Computed values

1. rock-salt ScS (space group Fm-3m): DFT-LDA mean density of states in a window of roughly ±0.2 eV centred on EF 0.543 states/eV per atom, average vF 7.106 10⁵ m/s
2. ordered ZrSi₁.₅Ge₀.₅ (100) (space group C2, monoclinic), 6.7 Å film: GGA-PBE mean density of states in a window of roughly ±0.2 eV centred on EF 0.563 states/eV per atom
3. TaTe₂ (space group P6₃mc, hexagonal), nanosheet, 1 layer: DFT-LDA mean density of states in a window of roughly ±0.2 eV centred on EF 0.992 states/eV per atom
4. Zr2AlC MAX phase (space group P63/mmc), (11-20) surface, 4.9 Å film: GGA-PBE mean density of states in a window of roughly ±0.2 eV centred on EF 0.823 states/eV per atom